Within DFT (PBEsol), a (110)-oriented surface of tetragonal CsBr2 (cesium bromide) in I4/mmm (13.8 Å film) is found to have a surface energy γ of 0.08 J m-2.

The (11-20) surface of Co2NiAl3 in P3m1 (4.0 Å film) was studied in PBEsol+SOC, where its surface energy γ equals 1.92 J m-2.